formula & case & functional & work function φ [eV] \\
\hline
PbS2 & (010) film, about 10 Å thick, with Mn for the outermost Pb & PBEsol+SOC & 4.94 \\